Computed values

DFT-PBE gives MoHfSb4 (space group Cm) a net magnetization of 0.00 μ_B/atom. DFT-r2SCAN predicts that GaInRb2H4 (space group C2/m) has a net magnetization of 0.00 μ_B/atom.